Relaxed structures from a DFT study of interstitial In near the interface of amorphous HfO2 on amorphous In3GaZn2O8

They can include metastable forms and reference structures, such as a clean host or a free molecule. Learned potentials proposed many of the starting structures, and made any amorphous part.

A periodic cell (Ga20Hf80In61O320Zn40, charge +3), relaxed in HSE06:
521
Lattice="11 11 0 -11 11 0 0 0 26.6804" pbc="T T T"
O 4.304 5.788 0.328
O 4.35 16.737 0.339
In 1.743 20.214 0.316
In 1.709 9.273 0.353
O -5.885 10.96 0.506
O 5.064 11.097 0.557
O -7.504 8.245 0.718
O 3.532 8.346 0.682
Ga 0.857 4.072 0.757
Ga 0.834 15.081 0.758
In -1.348 1.809 0.932
O -0.448 5.41 0.933
O -0.502 16.393 0.901
In -1.396 12.845 0.97
Zn -5.883 12.823 1.112
O 0.375 7.827 1.179
Zn 5.016 12.955 1.21
O 0.384 18.79 1.15
O -3.946 5.229 1.395
Zn -4.104 7.301 1.424
Zn 6.904 7.397 1.401
O 7.393 9.694 1.434
O -3.98 16.3 1.422
O -3.559 9.693 1.514
O -2.161 7.323 1.559
O -2.147 18.365 1.56
In -1.407 9.374 1.826
In -1.369 20.37 1.81
O 0.623 2.579 1.899
O 0.704 10.251 1.949
In -9.084 11.931 1.931
O 0.705 21.208 1.917
O 1.955 5.059 1.978
In -6.111 9.486 1.974
In 4.837 9.553 2.001
O 0.558 13.646 1.951
O 1.943 16.072 1.963
In 3.672 6.516 2.122
In 3.669 17.51 2.115
In -2.117 16.289 2.343
In -2.086 5.256 2.352
Ga 0.731 6.443 2.409
Zn -3.758 11.397 2.422
Zn 7.225 11.389 2.387
O 9.232 11.39 2.446
In 1.757 12.005 2.361
O -7.414 13.133 2.419
Ga 0.741 17.464 2.418
O -1.735 11.416 2.494
O 3.524 13.149 2.521
O -4.55 13.265 2.534
O 6.46 13.277 2.532
Zn -5.054 15.108 2.452
Zn 6.004 15.148 2.551
O -1.808 3.189 2.737
O 5.384 7.639 2.722
O -5.606 7.59 2.765
O -1.858 14.232 2.769
O -7.869 10.384 2.9
O 3.104 10.4 2.993
O 2.129 7.354 3.242
Zn 3.044 3.795 3.272
Zn 3.029 14.849 3.324
O 2.126 18.363 3.267
O 4.62 5.038 3.44
O 4.611 16.033 3.466
O -5.24 10.675 3.583
O 5.765 10.695 3.577
O -0.514 5.983 3.667
In 1.508 9.205 3.738
O -0.495 16.925 3.658
In 1.545 20.257 3.714
O -0.76 9.099 3.9
Zn -6.793 11.825 3.85
Zn 4.241 11.84 3.914
O -0.754 20.076 3.89
In 0.019 3.32 3.997
Zn 7.819 13.449 3.984
Zn -3.23 13.474 4
In -0.036 14.476 4.018
O -3.134 5.602 4.213
O -3.098 16.636 4.247
O 0.658 1.251 4.294
O 0.676 12.304 4.293
In -1.072 11.129 4.539
In 9.936 11.098 4.525
O 1.857 3.978 4.746
In -5.26 6.59 4.692
In 5.753 6.586 4.663
In -1.787 7.377 4.683
In -1.781 18.376 4.688
O 7.259 8.103 4.837
O 1.832 15.008 4.787
O -3.738 8.087 4.887
O -3.009 11.688 4.937
O 8.001 11.664 4.918
In -4.382 9.925 5.359
In 6.619 9.921 5.363
O -7.55 12.296 5.5
O 3.449 12.318 5.54
O -1.221 3.644 5.605
O 3.811 6.91 5.654
O -3.96 14.111 5.695
O 7.049 14.085 5.67
O -1.233 14.667 5.657
O 3.809 17.906 5.691
Ga -2.93 4.647 5.842
O -9.171 9.288 5.757
O 1.823 9.273 5.764
Ga -2.939 15.67 5.878
In 2.588 5.255 6.213
O -6.274 9.698 6.348
O 4.718 9.707 6.333
In -9.489 12.096 6.254
In 1.516 12.14 6.289
In 2.586 16.267 6.263
O -4.693 5.5 6.352
O -4.692 16.539 6.358
O -1.126 7.933 6.55
Ga -7.667 8.466 6.541
Ga 3.337 8.457 6.53
O -0.348 11.046 6.514
O 10.631 11.007 6.525
O -1.125 18.909 6.559
Ga -6.762 11.4 6.92
In 7.61 12.425 6.942
Zn -5.514 14.6 6.891
Zn 5.493 14.584 6.889
Zn 0.292 9.166 6.987
Ga 4.235 11.393 6.954
In -3.403 12.439 6.961
Zn 0.295 20.149 6.987
O -3.562 10.374 7.213
O 7.445 10.364 7.21
O -2.178 5.307 7.413
O -5.458 12.574 7.399
O 5.556 12.563 7.401
O 3.82 4.278 7.5
O 0.997 5.504 7.457
O 3.82 15.249 7.512
O -2.199 16.309 7.463
O 0.987 16.512 7.495
In -0.439 3.956 7.643
In -0.452 14.968 7.686
O 0.832 2.237 7.899
Ga -1.866 7.035 7.932
O -8.288 11.273 7.908
O 2.706 11.275 7.932
O 0.83 13.255 7.936
Ga -1.876 18.041 7.957
O -1.934 2.301 8.053
O -1.941 13.311 8.071
Zn -4.649 6.042 8.17
Zn -4.659 17.064 8.185
O 2.803 8.102 8.254
O 2.806 19.095 8.269
In -0.732 11.578 8.568
In 10.283 11.564 8.561
O -3.478 7.544 8.726
O 7.514 7.56 8.744
O -4.684 15.094 8.807
O 6.324 15.071 8.805
O 0.442 9.774 8.856
O 0.46 20.749 8.867
Zn 1.458 6.711 8.957
Zn 1.44 17.713 8.994
In -3.989 9.648 9.086
In 7.026 9.666 9.099
O -0.598 7.018 9.274
Zn -8.886 12.932 9.343
O -0.62 18.019 9.306
Zn -5.594 12.323 9.418
Zn 5.422 12.323 9.423
Zn 2.109 12.928 9.382
In -8.408 9.787 9.523
In 2.577 9.771 9.543
In 4.29 4.469 9.552
O -5.998 10.39 9.569
O 5.014 10.387 9.565
In 4.297 15.452 9.56
In -2.986 3.346 9.734
O -1.993 10.047 9.728
O 9.028 10.034 9.74
O 7.289 12.239 9.722
O -3.727 12.272 9.726
O -0.981 4.229 9.765
O -5.747 6.409 9.814
In -3.008 14.364 9.761
O -0.997 15.238 9.801
O 5.253 6.422 9.851
O 3.976 13.441 9.895
O -7.032 13.457 9.877
O 2.641 5.665 10.234
Ga -0.53 8.802 10.245
O 2.643 16.645 10.248
Ga -0.519 19.794 10.267
O -0.585 1.192 10.505
O -0.602 12.205 10.515
Ga -1.221 5.898 10.748
O 1.317 8.066 10.689
O -8.701 11.447 10.73
O 1.309 19.015 10.718
O 2.3 11.437 10.758
Ga -1.235 16.903 10.793
In -4.02 7.044 10.98
In 6.978 7.06 11.004
O -3.008 5.263 11.137
In 3.754 7.184 11.14
In 3.749 18.197 11.077
O 1.637 2.961 11.159
O -4.382 9.06 11.151
O 6.65 9.086 11.179
In -2.501 11.584 11.247
O 1.628 13.957 11.191
O -3.025 16.266 11.178
O -1.86 7.655 11.303
In 8.519 11.577 11.251
O -1.871 18.654 11.347
O -7.454 9.148 11.534
O 3.57 9.149 11.547
Ga -5.859 10.124 11.53
Ga 5.154 10.125 11.524
In -0.398 3.022 11.558
In -0.413 14.033 11.576
O -2.489 2.701 11.75
Zn -10.26 11.366 11.827
Zn 0.722 11.385 11.829
O -2.507 13.704 11.78
In -7.466 12.917 11.908
In 3.56 12.911 11.928
O 4.036 4.074 12.092
In 2.018 4.78 12.075
O -0.142 5.234 12.133
O -0.243 9.695 12.061
O 4.025 15.064 12.096
In 2.012 15.781 12.102
O -0.223 20.675 12.079
O -5.598 11.889 12.209
O 5.42 11.859 12.234
O -0.148 16.237 12.173
O -5.645 6.767 12.521
O 5.388 6.772 12.577
In 1.291 8.349 12.757
In 1.296 19.315 12.786
Zn -2.956 4.213 12.87
Zn -2.977 15.207 12.913
O -2.976 10.692 13.015
O -0.194 1.493 13.137
O 2.552 6.599 13.14
In -1.914 8.793 13.058
O 8.079 10.728 13.051
In -1.904 19.795 13.096
O -0.183 12.523 13.151
Ga 4.949 16.113 13.244
O 2.541 17.578 13.209
Ga 4.962 5.101 13.261
O -8.399 11.993 13.55
O 2.637 12.034 13.586
O -5.821 9.865 13.659
O 5.206 9.851 13.729
O -0.319 7.502 13.838
O -4.622 15.119 13.829
O 6.389 15.139 13.759
O 1.208 3.907 13.892
O 1.213 14.944 13.948
O -0.327 18.501 13.875
Zn -5.164 8.056 13.964
O -3.303 7.745 14.081
Zn 5.839 8.036 14.06
O 7.71 7.812 14.185
Hf -4.669 11.441 14.171
Hf 6.375 11.392 14.216
Hf -0.041 5.578 14.313
Zn -7.652 10.354 14.315
Zn 3.378 10.393 14.336
O -1.809 4.587 14.39
O -1.814 15.601 14.419
Hf -0.046 16.591 14.366
Hf 1.168 2.032 14.645
O 2.23 8.817 14.59
Zn -1.217 11.746 14.697
Zn 9.766 11.723 14.671
Hf 1.181 13.045 14.657
O 2.201 19.77 14.658
O 4.298 5.324 14.993
O 4.314 16.311 14.99
O 5.241 12.942 15.062
O -5.801 12.96 15.102
Hf 3.074 7.009 15.291
O -2.959 11.553 15.344
Hf 3.097 17.98 15.324
O -10.549 10.935 15.409
O 0.484 10.956 15.361
O 8.082 11.416 15.436
Zn -2.716 6.739 15.548
O -0.564 2.438 15.642
O 1.479 5.83 15.746
O -6.157 7.989 15.66
O -0.553 13.461 15.675
Hf 5.856 14.936 15.725
Zn -2.726 17.801 15.654
O 4.837 7.988 15.766
Hf -5.223 14.949 15.786
O 1.459 16.897 15.85
O -0.993 5.984 16.199
O -5.146 10.781 16.163
O -8.544 13.356 16.187
O 2.486 13.434 16.187
O -7.9 10.71 16.291
O 3.13 10.734 16.34
O 5.87 10.8 16.252
O -1.02 16.995 16.258
Hf -1.728 3.878 16.405
O -4.037 5.472 16.38
O 7.502 13.821 16.366
O -3.555 13.873 16.413
Hf -1.768 14.884 16.409
O -4.109 16.527 16.413
Hf 1.361 9.726 16.633
Hf -9.638 9.748 16.674
Hf -6.692 12.228 16.813
Hf 4.35 12.284 16.784
O -3.407 7.957 17.049
O 2.28 7.816 17.064
O 7.586 8.033 17.165
Hf -5.233 8.952 17.174
Hf 5.725 8.977 17.281
Hf -3.268 11.953 17.271
Hf 7.778 11.955 17.324
O -6.439 14.443 17.34
O 4.743 14.459 17.322
O 2.413 18.842 17.263
O -0.256 8.321 17.414
O 0.166 4.157 17.55
O -0.286 19.318 17.532
Hf 0.642 6.438 17.551
O -1.582 10.726 17.611
O 0.098 15.143 17.589
Hf 0.603 17.461 17.649
Hf 2.075 3.367 17.841
O 9.431 10.702 17.805
Hf 1.967 14.387 17.839
O -1.727 2.156 18.202
O -2.327 4.72 18.184
O -1.773 13.103 18.217
O -2.385 15.686 18.209
Hf -3.907 6.039 18.345
Hf -2.019 8.841 18.3
O -5.104 12.303 18.287
O 5.925 12.329 18.308
O -5.717 7.392 18.416
O 1.22 10.726 18.437
Hf -3.96 17.041 18.378
O -6.532 9.903 18.522
O -3.822 10.062 18.503
O -9.744 10.681 18.494
Hf -2.042 19.827 18.481
O 5.313 7.495 18.595
O 3.366 13.015 18.594
O 2.199 5.212 18.679
O 4.489 9.989 18.701
O 7.196 10.098 18.691
O -7.664 12.897 18.667
O 2.176 16.202 18.703
O 0.901 2.211 19.076
O 0.902 13.173 19.135
Hf -0.484 0.701 19.184
Hf -0.59 11.573 19.193
O -5.03 15.785 19.32
Hf -0.885 3.756 19.385
Hf -7.369 8.169 19.381
Hf -5.798 13.991 19.438
Hf 5.23 14.039 19.404
Hf -0.991 14.695 19.389
O 6.061 15.814 19.413
O -0.262 5.947 19.494
O -2.642 7.217 19.489
O -0.295 16.858 19.532
O -2.655 18.144 19.538
O 1.698 7.765 19.847
Hf 3.775 8.257 19.802
Hf 2.435 11.76 19.847
O 1.504 18.74 19.78
O -1.163 9.659 19.966
Hf -5.106 10.727 20.021
Hf 5.87 10.866 20.077
Hf -8.511 11.696 20.086
O -1.31 20.452 20.389
O 6.79 13.321 20.517
O -4.197 13.392 20.476
Hf 1.599 5.803 20.6
Hf 1.565 16.797 20.638
O -1.173 1.994 20.677
O -2.284 4.508 20.673
O 3.761 6.459 20.675
O -6.51 12.05 20.716
O 4.457 12.175 20.656
O -1.224 12.96 20.66
O -2.28 15.474 20.738
O 3.631 17.582 20.657
O -8.266 9.749 20.758
O 2.722 9.976 20.763
O -5.918 9.029 20.883
O 0.502 4.024 21.026
O -10.403 11.188 20.963
Hf -1.707 6.337 21.137
In 0.428 8.931 21.091
O 5.099 9.118 21.114
O 0.626 11.229 21.085
O 4.24 14.736 21.124
O 0.502 14.969 21.057
O -6.667 14.69 21.19
Hf -1.649 17.295 21.155
Hf 0.781 20.078 21.228
O -3.763 10.659 21.445
O -8.716 12.932 21.715
O 6.955 10.551 21.831
O 2.306 12.735 21.821
Hf -3.471 3.478 21.924
O 0.088 6.914 21.912
O 0.157 17.941 21.898
Hf 0.242 13.215 22.011
Hf -3.517 14.421 21.962
Hf 0.304 2.198 22.08
O -2.98 7.591 22.112
O -2.856 18.614 22.1
Hf 4.415 16.547 22.227
Hf 4.439 5.471 22.282
Hf 8.597 9.53 22.339
O -4.58 5.154 22.396
O -4.536 16.165 22.393
O 2.301 5.728 22.518
O 2.287 16.615 22.541
Hf -7.04 9.138 22.591
Hf 2.258 10.653 22.622
Hf 4.223 13.287 22.618
Hf -2.89 9.509 22.717
Hf -6.856 13.136 22.658
O 2.047 19.514 22.791
O 1.794 8.778 22.921
O -0.904 9.386 22.882
O -0.492 20.31 22.903
O -2.135 5.333 23.038
Hf 5.511 9.41 23.1
O -6.802 11.036 23.121
O 4.175 11.072 23.073
O -2.098 16.352 23.089
O -2.057 2.611 23.19
O 6.219 13.323 23.217
O -2.062 13.576 23.235
O -6.144 7.353 23.258
O 5.193 7.382 23.314
O -4.801 13.351 23.253
O 4.008 4.025 23.647
O 4.081 15.077 23.638
O 0.632 0.716 23.723
O 0.432 3.286 23.816
Hf -3.721 6.544 23.809
Hf 1.351 6.941 23.789
O 0.769 11.478 23.776
O 0.434 14.108 23.835
Hf -3.735 17.574 23.78
Hf 1.373 17.861 23.83
O 7.304 8.785 24.019
O 8.784 10.898 24.043
O -3.765 8.604 24.322
O -2.431 10.905 24.295
Hf 7.638 12.629 24.533
O 3.215 12.814 24.512
Hf -1.242 15.168 24.523
Hf -1.274 4.257 24.552
O -7.781 12.819 24.578
Hf -3.468 12.689 24.678
Hf -0.404 21.265 24.724
O -7.19 9.176 24.833
O 4.131 9.292 24.797
Hf -0.576 10.162 24.77
O 6.189 11.036 24.753
O -0.01 5.928 24.904
O 2.892 6.425 24.934
O -4.874 11.206 24.933
O -0.037 16.869 24.905
O -5.209 5.782 25.034
O -5.241 16.714 25.025
O 2.847 17.294 25.04
Hf 1.19 1.949 25.246
O 0.569 8.489 25.327
Hf -6.875 11.1 25.266
Hf 1.197 12.858 25.342
O 0.65 19.477 25.278
O -2.972 3.443 25.386
Hf 4.189 11.219 25.403
O -2.924 14.519 25.444
O -2.51 6.165 25.453
O -2.59 17.358 25.462
Hf 3.913 4.321 25.613
Hf -6.471 7.381 25.609
Hf 4.541 7.38 25.627
Hf 3.847 15.343 25.617
Hf -3.758 9.921 26.138
Hf 7.4 9.881 26.057
O -0.102 0.61 26.21
O -0.413 3.155 26.21
O -1.743 9.13 26.242
O -0.202 11.577 26.172
O -0.381 14.116 26.221
O -1.662 20.16 26.18
O 2.179 3.556 26.259
Zn -4.247 4.557 26.296
O 2.365 11.192 26.347
O 2.176 14.47 26.299
Zn -4.198 15.655 26.313
Hf -0.94 18.09 26.349
Hf -0.945 7.097 26.377
O 6.212 8.234 26.417
O 5.218 14.102 26.365
O -5.706 14.154 26.416
O -8.586 11.255 26.523
O 8.014 11.9 26.466
O -4.952 8.287 26.626
O -3.071 11.999 26.637
